compound & symmetry & method & result \\
\hline
YMo2Ge2C & P4/mmm & r2SCAN & interband ε2 (0.5 eV) 35; interband ε2 (0.75 eV) 32; interband ε2 (1 eV) 30; interband ε2 (1.25 eV) 25; interband ε2 (1.5 eV) 23; interband ε2 (2 eV) 24 \\
monoclinic La2NiIrO6 & P2_1/c & r2SCAN+U & elastic constant (C44) 72.9 GPa; elastic constant (C55) 45.1 GPa; elastic constant (C66) 74.5 GPa; elastic constant (C15) 5.9 GPa; elastic constant (C25) -0.2 GPa; elastic constant (C35) -8.6 GPa \\